monoclinic hafnium dioxide, (v(O)–Ba(Hf)) defect complex, charge -1, spin 1/2, on the O site with 3 Hf at a mean 2.08 Å, about C1 symmetry, nucleus: Ba with 8 O at 2.38 to 3.37 Å, part of the defect, 3.54 Å from the atom with the most spin | HSE06 | C_Q(¹³⁷Ba): -122 MHz | asymmetry of the EFG tensor: 0.81 | spin density integrated over the atom's Voronoi cell: 0.169 electrons | s-orbital spin population in the atom's PAW sphere: 0.012 electrons | l = 1 component of the spin population in the atom's PAW sphere: 0.022 electrons | atomic d spin population ρ_d (PAW sphere): 0.058 electrons